{"formula": "PtZn on GaN(000-1)", "xc": "r2SCAN meta-GGA", "specific interface energy γi [J/m^2]": 1.23}
{"formula": "AlAs/GaAs₁₋ₓSbₓ (x = 0.25) interface, pseudomorphic on AlAs(001)", "xc": "HSE06 with spin–orbit coupling", "electron barrier from AlAs into GaAs₀.₇₅Sb₀.₂₅ [eV]": -0.087, "hole barrier from AlAs into GaAs₀.₇₅Sb₀.₂₅ [eV]": -0.975, "calculated energy gap of AlAs [eV]": 1.992, "calculated energy gap of GaAs₀.₇₅Sb₀.₂₅ [eV]": 0.931}
{"formula": "cubic BeTe(110) deposited on tetragonal AlInAs₂(112) [zincblende (110)]", "xc": "r2SCAN+rVV10 with HSE06 band edges", "remark": "not checked against measurements", "hole barrier from BeTe into AlInAs₂ [eV]": -0.25, "electron barrier from AlInAs₂ into BeTe [eV]": 0.74}
{"formula": "AlAs0.1875Sb0.8125/Al0.875Ga0.125Sb on AlAs0.1875Sb0.8125(001)", "xc": "HSE06 with spin–orbit coupling", "electron barrier from AlAs₀.₁₈₇₅Sb₀.₈₁₂₅ into Al₀.₈₇₅Ga₀.₁₂₅Sb [eV]": 0.048, "hole barrier from AlAs₀.₁₈₇₅Sb₀.₈₁₂₅ into Al₀.₈₇₅Ga₀.₁₂₅Sb [eV]": -0.206, "calculated energy gap of AlAs₀.₁₈₇₅Sb₀.₈₁₂₅ [eV]": 1.492, "calculated energy gap of Al₀.₈₇₅Ga₀.₁₂₅Sb [eV]": 1.334}
{"formula": "orthorhombic Si₂N₂O(110) deposited on orthorhombic MgNb₂O₆(010)", "xc": "r2SCAN+rVV10 with HSE06 band edges", "hole barrier from Si₂N₂O into MgNb₂O₆ [eV]": 1.94, "electron barrier from MgNb₂O₆ into Si₂N₂O [eV]": 3.41}
{"formula": "tetragonal CaHBr(001) deposited on orthorhombic GeSe(100)", "xc": "r2SCAN+rVV10", "work of separation W_sep [J/m^2]": 0.24, "minimum interfacial distance [angstrom]": 3.66, "interfacial dipole energy [eV]": -0.07}
{"formula": "film of Nb(110) on TiSi₂(111) (C54 type)", "xc": "r2SCAN+rVV10", "remark": "this method failed its lab check", "work of separation W_sep [J/m^2]": 3.76, "work of adhesion (lesser of the work of separation and twice the metal surface energy) [J/m^2]": 3.76, "Young–Dupré contact angle [deg]": 59}
{"formula": "a-HfSiO₄ covered by crystalline Ti₃Ir", "xc": "r2SCAN meta-GGA", "remark": "a learned potential made the glass; this method failed its lab check", "WF_eff [eV]": 3.830}
{"formula": "AlP(001) covered by CuGa₂", "xc": "r2SCAN with HSE06 band edges", "remark": "this method failed its lab check", "electron Schottky barrier [eV]": 0.87, "hole Schottky barrier [eV]": 1.39}
{"formula": "film of Pt(111) on antifluorite-type Li₂O(111)", "xc": "r2SCAN+rVV10", "remark": "this method failed a lab check: a work of adhesion's change between two substrates", "work of separation W_sep [J/m^2]": 0.86, "work of adhesion (lesser of the work of separation and twice the metal surface energy) [J/m^2]": 0.86, "Young–Dupré contact angle [deg]": 126}
{"formula": "rhombohedral LiPb(10-11) deposited on hexagonal CdS(11-20)", "xc": "r2SCAN+rVV10", "minimum interfacial distance [angstrom]": 2.40, "interfacial dipole energy [eV]": -1.77}
{"formula": "Im-3m Mo(110) on P4mm BaTiO3(100)", "xc": "r2SCAN+rVV10", "minimum interfacial distance [angstrom]": 2.16, "interfacial dipole energy [eV]": 0.31}
{"formula": "P in place of N at the interface of Pt(001) on GaN(0001)", "case": "1.42×10¹⁴ per cm²", "xc": "HSE06 hybrid DFT", "remark": "the cell has a built-in field; a lone dopant may differ; an idealized interface; the same calculation in r2SCAN failed its lab check on Si and Ge", "n-type Schottky barrier ΦBn [eV]": 0.88, "barrier height for hole injection from the contact [eV]": 2.32}
{"formula": "a-ZrO₂ covered by crystalline Ni₃Al, interfacial oxygen 7 nm⁻²", "xc": "r2SCAN with HSE06 band edges", "remark": "a learned potential made the glass; doubtful", "hole Schottky barrier [eV]": 2.919}
{"formula": "P4/mbm V3B2(100) on Pmn21 Cu2MgSiSe4(110)", "xc": "r2SCAN+rVV10 with HSE06 band edges", "remark": "this method failed a lab check: a barrier's change between two metals on one substrate", "electron Schottky barrier [eV]": 1.06, "hole Schottky barrier [eV]": 1.05}
{"formula": "amorphous SiO2/largely crystalline HfO2 with an oxide layer of Be", "xc": "r2SCAN meta-GGA", "remark": "a learned potential made the glass", "thickness increment Δt [angstrom]": 1.137, "energy per cation relative to the crystalline oxide [eV]": 0.498}